Relaxed structures from a DFT study of the reaction O-SiMe(OMe)2* + O3 → O-Si(OMe)2(OOOMe)* (oxidant's insertion; following O-H* + SiMe(OMe)3 → O-SiMe(OMe)2* + MeOH; the grafted Si is bonded to one O of the surface) on α-cristobalite SiO2(101) with 4.9 single silanols per nm²

They can include metastable forms and reference structures, such as a clean host or a free molecule. Learned potentials proposed many of the starting structures, and made any amorphous part.

A slab (C3H24O69Si33), relaxed in r2SCAN+rVV10 with the first 40 atoms held:
129
Lattice="12.8567 0 0 -2.0524 12.6918 0 0 0 25" pbc="T T F"
H 7.08 2.814 6
H 3.353 5.987 6
H -0.375 9.16 6
H 8.755 12.333 6
H 1.73 0.184 6.474
H 10.859 3.357 6.474
H 7.132 6.53 6.474
H 3.405 9.703 6.474
O 5.86 1.102 7.332
O 2.133 4.275 7.332
O 11.262 7.448 7.332
O 7.535 10.621 7.332
Si 6.589 2.542 7.355
Si 2.862 5.715 7.355
Si -0.866 8.888 7.355
Si 8.264 12.061 7.355
Si 2.254 0.294 7.843
O 9.266 0.518 7.774
Si 11.383 3.467 7.843
O 5.539 3.691 7.774
Si 7.656 6.64 7.843
O 1.812 6.864 7.774
Si 3.929 9.813 7.843
O 10.942 10.037 7.774
O 0 2.816 7.898
O 9.129 5.989 7.898
O 5.402 9.162 7.898
O 1.675 12.335 7.898
Si 5.232 0.017 8.345
O 2.383 1.84 8.29
Si 1.505 3.19 8.345
O 11.512 5.013 8.29
Si 10.634 6.363 8.345
O 7.785 8.186 8.29
Si 6.907 9.536 8.345
O 4.058 11.358 8.29
O 7.806 2.577 8.414
O 4.078 5.75 8.414
O 0.351 8.923 8.414
O 9.48 12.096 8.414
Si 10.772 11.236 8.845
Si 9.109 1.72 8.851
O 10.408 2.679 8.862
Si 5.379 4.891 8.852
O 6.679 5.849 8.864
Si 1.651 8.066 8.853
O 2.952 9.022 8.865
O -0.774 12.185 8.867
O 5.257 0.623 9.845
O 1.514 3.834 9.824
O 10.679 7.024 9.811
O 6.918 10.179 9.825
O 8.952 1.147 10.349
O 5.202 4.297 10.345
O 10.498 10.644 10.32
O 1.475 7.5 10.36
O 9.244 5.333 11.197
Si 10.011 6.756 11.246
Si 4.631 0.388 11.314
O 0.165 2.134 11.293
Si 0.897 3.577 11.29
O 5.492 8.534 11.278
Si 6.283 9.949 11.289
O 1.759 11.68 11.3
O 8.974 7.94 11.59
O 3.63 1.609 11.659
O -0.14 4.76 11.663
O 5.287 11.159 11.658
Si 11.054 10.806 11.827
Si 9.457 1.368 11.874
Si 5.714 4.521 11.866
Si 1.961 7.69 11.893
O -0.335 10.137 11.9
O 10.922 0.735 12.116
O 7.19 3.913 12.099
O 3.433 7.084 12.138
O 9.591 2.937 12.235
O 5.824 6.091 12.21
O -1.628 12.359 12.225
Si 8.735 4.298 12.341
O 2.05 9.251 12.316
Si 1.15 10.591 12.325
O 5.782 0.374 12.446
Si 12.476 1.062 12.389
O 2.094 3.639 12.375
O 11.173 6.78 12.369
Si 4.984 7.458 12.381
O 7.471 9.948 12.387
Si 8.765 9.056 12.747
O 8.392 0.635 12.829
Si 3.399 2.766 12.77
O 4.684 3.748 12.847
Si -0.374 5.922 12.769
O 0.919 6.895 12.847
O 10.058 10.027 12.837
Si 5.106 12.284 12.821
O 8.949 5.004 13.799
O 1.113 11.234 13.806
O -0.16 1.658 13.884
O 5.181 8.058 13.877
H 9.851 4.955 14.149
H 6.088 8.251 14.15
H 0.757 1.738 14.18
O 3.011 2.141 14.213
O -0.761 5.304 14.219
H 8.695 7.396 14.242
O 8.426 8.318 14.159
O 5.071 11.661 14.303
H 3.548 1.425 14.621
H -0.175 4.66 14.64
H 4.382 11.045 14.598
H 2.214 8.453 15.049
Si 1.657 11.336 15.323
O 4.295 0.17 15.452
O 2.944 10.347 15.553
O 1.088 3.67 15.739
C 2.793 8.949 15.834
O 2.14 4.386 15.852
H 3.784 8.507 15.859
H -0.528 11.698 16.339
H 6.156 0.185 16.363
H 5.225 1.7 16.438
H -0.112 9.989 16.366
C 5.165 0.614 16.501
O 3.099 3.886 16.488
C 0.29 10.994 16.505
H 2.296 8.811 16.797
H 4.766 0.337 17.48
H 0.613 11.089 17.544

A slab (C3H24O66Si33), relaxed in r2SCAN+rVV10 with the first 40 atoms held:
126
Lattice="12.8567 0 0 -2.0524 12.6918 0 0 0 25" pbc="T T F"
H 7.08 2.814 6
H 3.353 5.987 6
H -0.375 9.16 6
H 8.755 12.333 6
H 1.73 0.184 6.474
H 10.859 3.357 6.474
H 7.132 6.53 6.474
H 3.405 9.703 6.474
O 5.86 1.102 7.332
O 2.133 4.275 7.332
O 11.262 7.448 7.332
O 7.535 10.621 7.332
Si 6.589 2.542 7.355
Si 2.862 5.715 7.355
Si -0.866 8.888 7.355
Si 8.264 12.061 7.355
Si 2.254 0.294 7.843
O 9.266 0.518 7.774
Si 11.383 3.467 7.843
O 5.539 3.691 7.774
Si 7.656 6.64 7.843
O 1.812 6.864 7.774
Si 3.929 9.813 7.843
O 10.942 10.037 7.774
O 0 2.816 7.898
O 9.129 5.989 7.898
O 5.402 9.162 7.898
O 1.675 12.335 7.898
Si 5.232 0.017 8.345
O 2.383 1.84 8.29
Si 1.505 3.19 8.345
O 11.512 5.013 8.29
Si 10.634 6.363 8.345
O 7.785 8.186 8.29
Si 6.907 9.536 8.345
O 4.058 11.358 8.29
O 7.806 2.577 8.414
O 4.078 5.75 8.414
O 0.351 8.923 8.414
O 9.48 12.096 8.414
Si 10.772 11.238 8.847
Si 9.11 1.721 8.851
O 10.408 2.68 8.862
Si 5.377 4.89 8.853
O 6.679 5.847 8.864
Si 1.651 8.065 8.854
O 2.952 9.021 8.865
O -0.773 12.184 8.868
O 5.247 0.62 9.848
O 1.537 3.843 9.815
O 10.682 7.013 9.818
O 6.915 10.174 9.827
O 5.191 4.296 10.344
O 10.495 10.665 10.33
O 8.957 1.153 10.353
O 1.466 7.498 10.359
O 0.174 2.109 11.23
O 9.225 5.329 11.195
Si 4.628 0.379 11.321
Si 0.9 3.557 11.261
Si 10.011 6.742 11.253
O 5.486 8.523 11.275
Si 6.278 9.938 11.289
O 1.771 11.661 11.31
O -0.159 4.726 11.614
O 8.986 7.936 11.599
O 3.619 1.59 11.681
O 5.284 11.148 11.661
Si 11.046 10.817 11.839
Si 9.454 1.375 11.88
Si 5.692 4.512 11.87
Si 1.942 7.671 11.897
O -0.345 10.148 11.906
O 10.927 0.763 12.132
O 7.169 3.904 12.098
O 3.42 7.076 12.135
O 5.808 6.082 12.218
O 9.574 2.943 12.253
Si 8.709 4.3 12.342
O 2.022 9.227 12.337
Si 1.144 10.583 12.336
O -1.638 12.367 12.264
O 5.787 0.372 12.446
Si 12.486 1.084 12.371
O 2.074 3.62 12.366
O 11.168 6.739 12.385
Si 4.97 7.452 12.38
O 7.465 9.934 12.387
Si -0.377 5.864 12.746
O 8.397 0.623 12.829
Si 3.377 2.754 12.786
O 4.664 3.736 12.848
O 0.901 6.854 12.835
Si 8.764 9.051 12.753
O 10.049 10.033 12.843
Si 5.107 12.276 12.822
O -0.113 1.769 13.83
O 8.912 5.017 13.798
O 1.11 11.229 13.814
O 5.164 8.062 13.872
H 0.813 1.794 14.119
H 6.069 8.261 14.146
O 2.969 2.138 14.226
H 9.81 4.97 14.153
O -0.722 5.156 14.174
H 8.669 7.381 14.234
O 8.43 8.313 14.165
H -0.38 4.265 14.311
O 5.071 11.657 14.305
H 3.505 1.425 14.636
H 4.381 11.043 14.604
H 2.3 8.416 15.061
Si 1.654 11.314 15.333
O 4.268 0.156 15.481
O 2.955 10.341 15.549
H 3.832 8.532 15.932
C 2.831 8.944 15.857
H 6.147 0.191 16.356
H -0.093 9.923 16.352
H -0.535 11.626 16.36
C 5.146 0.585 16.529
H 5.173 1.674 16.508
C 0.294 10.931 16.511
H 2.3 8.813 16.802
H 4.778 0.258 17.505
H 0.617 11.009 17.551

A slab (C3H24O69Si33), relaxed in r2SCAN+rVV10 with the first 40 atoms held:
129
Lattice="12.8567 0 0 -2.0524 12.6918 0 0 0 25" pbc="T T F"
H 7.08 2.814 6
H 3.353 5.987 6
H -0.375 9.16 6
H 8.755 12.333 6
H 1.73 0.184 6.474
H 10.859 3.357 6.474
H 7.132 6.53 6.474
H 3.405 9.703 6.474
O 5.86 1.102 7.332
O 2.133 4.275 7.332
O 11.262 7.448 7.332
O 7.535 10.621 7.332
Si 6.589 2.542 7.355
Si 2.862 5.715 7.355
Si -0.866 8.888 7.355
Si 8.264 12.061 7.355
Si 2.254 0.294 7.843
O 9.266 0.518 7.774
Si 11.383 3.467 7.843
O 5.539 3.691 7.774
Si 7.656 6.64 7.843
O 1.812 6.864 7.774
Si 3.929 9.813 7.843
O 10.942 10.037 7.774
O 0 2.816 7.898
O 9.129 5.989 7.898
O 5.402 9.162 7.898
O 1.675 12.335 7.898
Si 5.232 0.017 8.345
O 2.383 1.84 8.29
Si 1.505 3.19 8.345
O 11.512 5.013 8.29
Si 10.634 6.363 8.345
O 7.785 8.186 8.29
Si 6.907 9.536 8.345
O 4.058 11.358 8.29
O 7.806 2.577 8.414
O 4.078 5.75 8.414
O 0.351 8.923 8.414
O 9.48 12.096 8.414
Si 10.774 11.236 8.845
Si 9.105 1.72 8.85
O 10.408 2.673 8.865
Si 5.379 4.893 8.853
O 6.681 5.849 8.863
Si 1.65 8.066 8.853
O 2.953 9.02 8.865
O -0.775 12.186 8.868
O 5.238 0.634 9.844
O 1.538 3.821 9.827
O 10.679 7.007 9.823
O 6.952 10.177 9.822
O 8.895 1.152 10.346
O 10.524 10.63 10.32
O 5.205 4.33 10.357
O 1.456 7.504 10.358
O 9.281 5.289 11.217
O 5.516 8.484 11.213
Si 4.627 0.383 11.32
O 0.122 2.141 11.262
Si 0.911 3.555 11.286
Si 10.032 6.722 11.265
Si 6.295 9.904 11.263
O 1.773 11.663 11.287
O -0.12 4.754 11.629
O 8.985 7.898 11.622
O 5.272 11.096 11.615
O 3.626 1.58 11.728
Si 11.057 10.813 11.832
Si 9.425 1.328 11.866
Si 5.708 4.529 11.885
Si 1.952 7.685 11.888
O 10.896 0.692 12.024
O -0.332 10.156 11.967
O 7.187 3.921 12.1
O 3.432 7.083 12.092
O -1.647 12.372 12.211
Si 12.436 1.063 12.346
O 9.558 2.885 12.281
O 5.82 6.094 12.282
O 2.049 9.242 12.318
Si 1.173 10.596 12.34
O 5.808 0.36 12.425
O 2.085 3.594 12.388
Si 8.735 4.27 12.361
O 11.192 6.752 12.394
Si 4.973 7.463 12.355
O 7.457 9.904 12.389
O 8.397 0.546 12.834
Si 3.4 2.755 12.831
O 4.682 3.746 12.847
Si -0.349 5.885 12.761
O 0.924 6.881 12.847
Si 8.769 9.035 12.753
O 10.044 10.032 12.828
Si 5.094 12.214 12.779
O -0.242 1.691 13.831
O 8.948 4.98 13.817
O 5.142 8.186 13.811
O 1.248 11.264 13.805
H 9.846 4.922 14.173
O -0.699 5.193 14.194
H 6.033 8.174 14.183
O 8.454 8.333 14.19
H 4.816 10.538 14.214
O 4.961 11.491 14.225
O 3.056 2.204 14.3
H 8.731 7.415 14.291
H 0.415 1.233 14.379
H -0.255 4.364 14.405
H 3.567 1.562 14.814
H 9.527 11.721 14.773
H 0.648 8.631 14.995
O -0.782 12.247 15.03
Si 0.733 11.598 15.295
H -0.932 9.205 15.603
C 9.343 11.676 15.847
C 0.122 9.061 15.852
O 3.703 0.058 15.967
H 8.679 10.841 16.071
O 0.721 10.301 16.244
H 3.641 12.186 16.193
H 8.927 12.614 16.214
O -1.405 12.411 16.378
O 10.553 11.357 16.544
H 0.2 8.377 16.694
C 2.795 12.507 16.801
H 5.088 0.753 17.298
H 2.56 11.75 17.548

A slab (C3H24O69Si33), relaxed in r2SCAN+rVV10 with the first 40 atoms held:
129
Lattice="12.8567 0 0 -2.0524 12.6918 0 0 0 25" pbc="T T F"
H 7.08 2.814 6
H 3.353 5.987 6
H -0.375 9.16 6
H 8.755 12.333 6
H 1.73 0.184 6.474
H 10.859 3.357 6.474
H 7.132 6.53 6.474
H 3.405 9.703 6.474
O 5.86 1.102 7.332
O 2.133 4.275 7.332
O 11.262 7.448 7.332
O 7.535 10.621 7.332
Si 6.589 2.542 7.355
Si 2.862 5.715 7.355
Si -0.866 8.888 7.355
Si 8.264 12.061 7.355
Si 2.254 0.294 7.843
O 9.266 0.518 7.774
Si 11.383 3.467 7.843
O 5.539 3.691 7.774
Si 7.656 6.64 7.843
O 1.812 6.864 7.774
Si 3.929 9.813 7.843
O 10.942 10.037 7.774
O 0 2.816 7.898
O 9.129 5.989 7.898
O 5.402 9.162 7.898
O 1.675 12.335 7.898
Si 5.232 0.017 8.345
O 2.383 1.84 8.29
Si 1.505 3.19 8.345
O 11.512 5.013 8.29
Si 10.634 6.363 8.345
O 7.785 8.186 8.29
Si 6.907 9.536 8.345
O 4.058 11.358 8.29
O 7.806 2.577 8.414
O 4.078 5.75 8.414
O 0.351 8.923 8.414
O 9.48 12.096 8.414
Si 10.772 11.237 8.847
Si 9.11 1.721 8.85
O 10.408 2.68 8.862
Si 5.378 4.891 8.853
O 6.679 5.847 8.864
Si 1.65 8.065 8.854
O 2.952 9.021 8.865
O -0.773 12.184 8.867
O 5.247 0.623 9.848
O 1.535 3.843 9.815
O 10.679 7.014 9.818
O 6.916 10.172 9.827
O 5.193 4.3 10.346
O 10.498 10.664 10.33
O 8.958 1.15 10.351
O 1.464 7.496 10.357
O 0.163 2.118 11.236
O 9.216 5.338 11.199
Si 4.624 0.384 11.319
Si 0.894 3.563 11.262
Si 10.006 6.75 11.253
O 5.481 8.527 11.279
Si 6.275 9.94 11.288
O 1.763 11.667 11.301
O -0.159 4.738 11.61
O 8.985 7.946 11.598
O 3.618 1.595 11.682
O 5.281 11.154 11.652
Si 11.043 10.823 11.842
Si 9.452 1.378 11.878
Si 5.691 4.517 11.874
Si 1.94 7.671 11.895
O -0.348 10.151 11.916
O 10.922 0.764 12.138
O 7.168 3.909 12.106
O 3.416 7.076 12.134
O 9.574 2.948 12.242
O 5.805 6.087 12.225
Si 8.709 4.304 12.345
O 2.024 9.232 12.325
Si 1.145 10.583 12.325
O -1.638 12.374 12.257
O 5.78 0.365 12.449
Si 12.482 1.088 12.376
O 2.07 3.625 12.365
O 11.163 6.745 12.386
Si 4.964 7.455 12.384
O 7.459 9.94 12.389
Si -0.381 5.872 12.745
O 8.388 0.635 12.825
Si 3.373 2.761 12.787
O 4.661 3.74 12.849
O 0.897 6.862 12.835
Si 8.759 9.059 12.754
O 10.042 10.043 12.844
Si 5.107 12.278 12.815
O -0.115 1.765 13.837
O 8.92 5.01 13.804
O 1.131 11.235 13.805
O 5.148 8.069 13.876
H 0.81 1.776 14.131
H 9.822 4.968 14.15
O 2.961 2.148 14.226
O -0.729 5.16 14.17
H 6.053 8.256 14.159
O 8.418 8.322 14.165
H -0.368 4.279 14.317
H 8.689 7.401 14.254
O 5.084 11.655 14.297
H 4.428 11.004 14.59
H 3.514 1.461 14.654
H 2.132 8.482 15.094
Si 1.732 11.373 15.283
O 4.357 0.186 15.444
O 2.954 10.345 15.575
H 5.912 1.421 15.934
H 3.702 8.47 15.912
C 2.731 8.955 15.876
O 0.415 11.051 16.245
C 5.315 0.645 16.41
H 3.917 12.521 16.713
H 2.22 8.863 16.835
H 4.785 1.049 17.272
H -1.507 12.28 17.383
O 0.894 11.368 17.608
O 0.459 12.672 17.911
C -0.927 12.611 18.245
H 0.866 0.946 18.497
H -1.085 11.954 19.1

A slab (C3H24O69Si33), relaxed in r2SCAN+rVV10 with the first 40 atoms held:
129
Lattice="12.8567 0 0 -2.0524 12.6918 0 0 0 25" pbc="T T F"
H 7.08 2.814 6
H 3.353 5.987 6
H -0.375 9.16 6
H 8.755 12.333 6
H 1.73 0.184 6.474
H 10.859 3.357 6.474
H 7.132 6.53 6.474
H 3.405 9.703 6.474
O 5.86 1.102 7.332
O 2.133 4.275 7.332
O 11.262 7.448 7.332
O 7.535 10.621 7.332
Si 6.589 2.542 7.355
Si 2.862 5.715 7.355
Si -0.866 8.888 7.355
Si 8.264 12.061 7.355
Si 2.254 0.294 7.843
O 9.266 0.518 7.774
Si 11.383 3.467 7.843
O 5.539 3.691 7.774
Si 7.656 6.64 7.843
O 1.812 6.864 7.774
Si 3.929 9.813 7.843
O 10.942 10.037 7.774
O 0 2.816 7.898
O 9.129 5.989 7.898
O 5.402 9.162 7.898
O 1.675 12.335 7.898
Si 5.232 0.017 8.345
O 2.383 1.84 8.29
Si 1.505 3.19 8.345
O 11.512 5.013 8.29
Si 10.634 6.363 8.345
O 7.785 8.186 8.29
Si 6.907 9.536 8.345
O 4.058 11.358 8.29
O 7.806 2.577 8.414
O 4.078 5.75 8.414
O 0.351 8.923 8.414
O 9.48 12.096 8.414
Si 10.773 11.238 8.847
Si 9.11 1.721 8.85
O 10.408 2.68 8.862
Si 5.378 4.891 8.853
O 6.679 5.847 8.864
Si 1.65 8.065 8.853
O 2.952 9.021 8.865
O -0.773 12.184 8.867
O 5.248 0.624 9.847
O 1.535 3.843 9.814
O 10.679 7.013 9.818
O 6.915 10.17 9.829
O 5.193 4.302 10.347
O 10.501 10.665 10.331
O 8.957 1.15 10.351
O 1.461 7.495 10.356
O 0.163 2.117 11.234
O 9.216 5.337 11.198
Si 4.624 0.381 11.317
Si 0.895 3.563 11.261
Si 10.006 6.749 11.253
O 5.481 8.523 11.281
Si 6.276 9.936 11.29
O 1.765 11.663 11.293
O -0.16 4.736 11.609
O 8.986 7.946 11.597
O 3.616 1.59 11.683
O 5.282 11.15 11.655
Si 11.044 10.824 11.843
Si 9.451 1.378 11.878
Si 5.689 4.516 11.876
Si 1.937 7.668 11.893
O -0.347 10.153 11.921
O 10.922 0.764 12.137
O 7.167 3.909 12.107
O 3.413 7.071 12.13
O 9.572 2.947 12.244
O 5.802 6.085 12.232
Si 8.708 4.304 12.345
O 2.025 9.228 12.324
Si 1.149 10.583 12.321
O -1.638 12.375 12.259
O 5.778 0.361 12.448
Si 12.481 1.089 12.375
O 2.07 3.623 12.363
O 11.162 6.743 12.386
Si 4.96 7.453 12.386
O 7.458 9.935 12.392
Si -0.383 5.869 12.745
O 8.388 0.632 12.825
Si 3.371 2.757 12.787
O 4.661 3.735 12.849
O 0.895 6.859 12.835
Si 8.761 9.057 12.755
O 10.042 10.044 12.843
Si 5.106 12.276 12.816
O -0.118 1.771 13.834
O 8.919 5.012 13.803
O 1.149 11.242 13.798
O 5.132 8.07 13.878
H 0.807 1.782 14.13
H 9.821 4.968 14.149
O 2.955 2.147 14.226
O -0.731 5.156 14.169
H 8.693 7.394 14.249
H 6.034 8.262 14.167
O 8.432 8.319 14.167
H -0.376 4.271 14.31
O 5.08 11.655 14.299
H 4.418 11.011 14.593
H 3.494 1.453 14.659
H 2.357 8.439 15.027
Si 1.717 11.362 15.291
O 4.304 0.186 15.486
O 2.955 10.357 15.594
C 2.768 8.962 15.892
H 3.743 8.544 16.122
H 5.546 1.65 16.18
O 0.389 10.992 16.219
C 5.241 0.647 16.474
H 4.061 12.689 16.493
H 2.097 8.85 16.744
H -1.597 12.096 17.371
H 4.76 0.679 17.451
O 0.831 11.28 17.601
O 0.344 12.557 17.935
C -1.043 12.432 18.248
H 0.704 0.75 18.518
H -1.184 11.751 19.087

A slab (C3H24O69Si33), relaxed in r2SCAN+rVV10 with the first 40 atoms held:
129
Lattice="12.8567 0 0 -2.0524 12.6918 0 0 0 25" pbc="T T F"
H 7.08 2.814 6
H 3.353 5.987 6
H -0.375 9.16 6
H 8.755 12.333 6
H 1.73 0.184 6.474
H 10.859 3.357 6.474
H 7.132 6.53 6.474
H 3.405 9.703 6.474
O 5.86 1.102 7.332
O 2.133 4.275 7.332
O 11.262 7.448 7.332
O 7.535 10.621 7.332
Si 6.589 2.542 7.355
Si 2.862 5.715 7.355
Si -0.866 8.888 7.355
Si 8.264 12.061 7.355
Si 2.254 0.294 7.843
O 9.266 0.518 7.774
Si 11.383 3.467 7.843
O 5.539 3.691 7.774
Si 7.656 6.64 7.843
O 1.812 6.864 7.774
Si 3.929 9.813 7.843
O 10.942 10.037 7.774
O 0 2.816 7.898
O 9.129 5.989 7.898
O 5.402 9.162 7.898
O 1.675 12.335 7.898
Si 5.232 0.017 8.345
O 2.383 1.84 8.29
Si 1.505 3.19 8.345
O 11.512 5.013 8.29
Si 10.634 6.363 8.345
O 7.785 8.186 8.29
Si 6.907 9.536 8.345
O 4.058 11.358 8.29
O 7.806 2.577 8.414
O 4.078 5.75 8.414
O 0.351 8.923 8.414
O 9.48 12.096 8.414
Si 10.772 11.237 8.847
Si 9.109 1.721 8.851
O 10.408 2.679 8.862
Si 5.378 4.89 8.852
O 6.679 5.848 8.864
Si 1.651 8.066 8.854
O 2.952 9.022 8.865
O -0.773 12.184 8.867
O 5.248 0.626 9.846
O 1.533 3.839 9.817
O 10.679 7.012 9.819
O 6.915 10.177 9.826
O 5.191 4.295 10.342
O 10.5 10.664 10.331
O 8.949 1.151 10.352
O 1.471 7.502 10.361
O 0.154 2.116 11.234
O 9.223 5.327 11.199
Si 4.618 0.381 11.313
Si 0.891 3.558 11.263
Si 10.007 6.743 11.253
O 5.483 8.518 11.262
Si 6.273 9.934 11.283
O 1.757 11.664 11.282
O -0.158 4.738 11.612
O 8.98 7.936 11.596
O 3.611 1.591 11.68
O 5.271 11.14 11.654
Si 11.039 10.822 11.845
Si 9.443 1.369 11.88
Si 5.689 4.51 11.869
Si 1.941 7.679 11.901
O -0.351 10.153 11.926
O 10.913 0.755 12.131
O 7.166 3.904 12.102
O 3.419 7.086 12.149
O 5.804 6.08 12.216
O 9.566 2.937 12.254
Si 8.707 4.298 12.345
O 2.021 9.239 12.333
Si 1.144 10.592 12.322
O -1.646 12.373 12.262
O 5.77 0.357 12.446
Si 12.47 1.086 12.375
O 2.065 3.616 12.368
O 11.163 6.744 12.386
Si 4.973 7.453 12.376
O 7.456 9.933 12.385
Si -0.38 5.872 12.746
O 8.38 0.618 12.824
Si 3.371 2.754 12.788
O 4.658 3.736 12.843
O 0.896 6.865 12.835
Si 8.755 9.051 12.75
O 10.037 10.034 12.841
Si 5.094 12.267 12.814
O -0.138 1.771 13.833
O 8.913 5.012 13.801
O 1.145 11.269 13.79
O 5.186 8.072 13.863
H 6.096 8.245 14.141
H 0.777 1.758 14.153
O 2.97 2.146 14.23
H 9.813 4.966 14.152
O -0.725 5.164 14.174
H 8.668 7.383 14.236
O 8.412 8.31 14.159
H -0.369 4.28 14.32
O 5.057 11.644 14.297
H 4.396 10.998 14.586
H 3.519 1.461 14.664
H 1.763 8.606 15.189
Si 1.677 11.375 15.299
H 3.516 8.4 15.382
O 4.298 0.185 15.52
O 2.876 10.335 15.624
C 2.64 8.917 15.763
O 0.295 11.082 16.177
H 6.233 0.197 16.266
C 5.252 0.596 16.515
H 5.282 1.684 16.496
H 2.48 8.69 16.815
H 4.94 0.256 17.502
O 0.683 11.399 17.568
H -0.959 9.428 17.668
O 0.888 10.179 18.238
C -0.394 9.648 18.575
H -0.172 8.726 19.111
H -0.938 10.342 19.216
